formula & symmetry & system & functional & remark & result \\
\hline
orthorhombic ordered Hf0.75Zr0.25O2 & Amm2, #38 & neutral hafnium-site vacancy (VHf) (site 2 of 2), cell size N_atoms = 24 & PBE & doubtful & calculated widest gap in the density of states around EF 3.435 eV \\
L10 NiPd & - & - & PBE & - & unit-cell parameter a 2.708 angstrom; cell parameter along the c axis 3.609 angstrom; D_calc 10.36 g/cm^3; average nearest-neighbour interatomic distance 2.631 angstrom; minimum atomic pair distance r_min 2.631 angstrom \\
tetragonal Cs2PdCl4 & P4/mmm, #123 & neutral palladium-site vacancy (VPd), cell size N_atoms = 28 & PBE & - & highest spin moment of any atom 0.231 Bohr magnetons \\
TaVMoO8 & - & sheet & r2SCAN+D3(BJ) & - & me* 1.19 m₀ \\
orthorhombic InGaAlAs3 & Imm2, #44 & - & PET-OMat-S (machine-learned potential) & - & ΔEf -0.3 eV atom⁻¹ \\
tetragonal TiVO4 & I-4m2, #119 & - & CHGNet 0.3.0 (machine-learned potential) & - & mean atomic volume 12 Å³ per atom \\
face-centered cubic Cu(111) & - & 10.5-Å-thick slab & PBE & - & average nearest-neighbour interatomic distance 2.557 angstrom; film thickness measured between the outermost atomic centers 8.350 angstrom; minimum atomic pair distance r_min 2.557 angstrom \\
3R-CaSi2 & R-3m, #166 & neutral calcium-site vacancy (VCa), 48-atom simulation cell, -1.2% equibiaxial strain parallel to (0001) & r2SCAN & - & average DOS within approximately ±0.4 eV of the Fermi level 0.122 states/eV per atom \\
orthorhombic Li2FeCl4 & Cmmm, #65 & - & HSEsol & - & highest spin moment of any atom 3.581 Bohr magnetons \\
MoPt & Pmma & (001) surface, 19.7 Å film & PBEsol & - & average nearest-neighbour interatomic distance 2.705 angstrom; film thickness measured between the outermost atomic centers 17.75 angstrom; minimum atomic pair distance r_min 2.676 angstrom \\
trigonal HfZrCrN3 & P3m1, #156 & molybdenum replacing chromium (MoCr), 1 of 6 replaced & PBE & - & unit-cell parameter a 3.191 angstrom; cell parameter along the c axis 7.460 angstrom; mean dopant–neighbour distance over the 6 closest atoms 2.211 angstrom; volumetric strain based on volume per atom 0.974 % \\
rhombohedral HfNbCN & R3m, #160 & chlorine replacing carbon (ClC), 1 of 7 replaced & PBEsol & - & average DOS within approximately ±0.4 eV of the Fermi level 0.373 states/eV per atom \\